DFT results

r2SCAN predicts that Fe4Co3Ni (P4/mmm) (P4/mmm ordered phase, 33% dissimilar pairs) (remark: doubtful: it includes the strain energy of another functional's geometry) has a ΔE vs. Im-3m order of -3.246 meV atom⁻¹.
SevenNet-l3i5 (machine-learned potential) predicts that Fe4Co3Pd (P4/mmm) (P4/mmm ordered phase, 50% dissimilar pairs) has a ΔE vs. Im-3m order of -98.09 meV atom⁻¹.